Zr3ZnIn2 (P4/mmm), (110) surface, 4.4 Å film
functional: r²SCAN
vacuum work function: 3.8 eV

MgScPt (P-62m), (10-10) facet, film thickness 18.4 Å
functional: r²SCAN
vacuum work function: 3.4 eV

Ca2Mg3Au2Ga (Cm), (010) surface, 6.5 Å film
functional: r²SCAN
vacuum work function: 3.3 eV

SrAg2Zn (R3m), (11-20) surface, 4.5 Å film
functional: rev-vdW-DF2
vacuum work function: 3.7 eV

CsRbTlSb (Imm2), (100) surface, 6.9 Å film
functional: r²SCAN
vacuum work function: 2.5 eV

AuSn4Sb2 (C2/m), (100) facet, film thickness 11.9 Å
functional: MVS
vacuum work function: 4.2 eV

Ba7Sr4Ca (P-3m1), (10-10) facet, film thickness 5.8 Å
functional: r²SCAN
vacuum work function: 2.3 eV

HfMoSi (P-62m), (10-10) facet, film thickness 18.2 Å
functional: HSE06
vacuum work function: 4.1 eV

Zr3RhCo2Ga3, (10-10)-cut slab, film thickness ~12 Å, plane indexed on the ordered lattice, Mn replacing the outermost Co atoms
functional: PBEsol
vacuum work function: 4.0 eV

Ru2NiAl2 (I4mm), (110) facet, film thickness 4.2 Å
functional: PBEsol
vacuum work function: 4.8 eV

ScAu2Zn (Fm-3m), (110) facet, film thickness 6.9 Å
functional: r²SCAN
vacuum work function: 4.0 eV

NbNi3 (P6_3/mmc), (10-10) facet, film thickness 8.8 Å
functional: LDA
vacuum work function: 4.4 eV

V6Ga2C, (101) film, about 9 Å thick (on the ordered crystal's own axes), with W for the outermost V
functional: GAM
vacuum work function: 4.1 eV

Pt5PdGe2Si (Amm2), (010) facet, film thickness 5.7 Å
functional: HSE06
vacuum work function: 5.1 eV

Y3PdAg2 (P4/mmm), (110) facet, film thickness 10.0 Å
functional: vdW-DF3-opt2
vacuum work function: 3.5 eV

HfWN (P3m1), (11-20) surface, 6.2 Å film
functional: PBEsol
vacuum work function: 3.4 eV

Sc5Ru4In (P4/mmm), (110) surface, 6.8 Å film
functional: PBEsol
vacuum work function: 4.2 eV

ScNi3Ga2 (P63/mmc), (10-10) surface, 10.5 Å film
functional: PBEsol
vacuum work function: 4.5 eV

LaVOSe2 (C2/m), (010) facet, film thickness 3.9 Å
functional: PBEsol
vacuum work function: 4.5 eV

Pd5Au2Zn2 (C2/m), (001) surface, 11.3 Å film
functional: PBEsol
vacuum work function: 5.1 eV

YScIrNi (F-43m), (110) facet, film thickness 4.6 Å
functional: v2-sregTM
vacuum work function: 3.2 eV

MgLaIr2Ge2 (P-3m1), (10-10) facet, film thickness 11.2 Å
functional: PBEsol
vacuum work function: 4.6 eV

Pd2Ni6N, (111)-cut slab, film thickness ~8 Å, plane indexed on the ordered lattice, Co replacing the outermost Ni atoms
functional: HSE06
remark: doubtful
vacuum work function: 4.5 eV

ScTi3 (Cmcm), (001) surface, 7.0 Å film
functional: PBEsol
vacuum work function: 4.1 eV